DFT results

When ScHf₂NbC₄ in No. 10 is calculated with DFT-r2SCAN, the average interband ε₂ between 800 and 2500 nm is 24.